First-principles data

With DD-PBE0 on HSE06 geometries, we obtain for Ag on Hf's site in monoclinic HfO2 in P21/c (charge -2, spin 1/2, about C1 symmetry, nucleus: Hf with 7 O at 1.99 to 2.27 Å, 3.7 Å from the atom with the most spin) (remark: hardly checked against measurements for such a metal; the isotropic part lacks core polarization) an isotropic ¹⁷⁷Hf hyperfine coupling a of 12.8 MHz and an axial ¹⁷⁷Hf hyperfine coupling b (A∥ = a + 2b) of 1.19 MHz.

Calculations on the band of the symmetric Si-C stretch of CH3 bonded to Si (mixed with the symmetric Si-O stretch of O bonded to two Si; one mode per cell) at the reacting site before the step O-SiMe3* + ZrCp(NMe2)3 → O-Zr(C5H5)(NMe2)2* + SiMe3(NMe2) (earlier: SiMe3(NMe2) binds at O-H and loses NMe2 as HNMe2) on hydroxylated α-cristobalite SiO₂(101) (single silanols, 4.9 OH/nm²) (1.6 nm² cell) with rev-vdW-DF2 yield a mean length of the stretching bonds of 1.871 Å.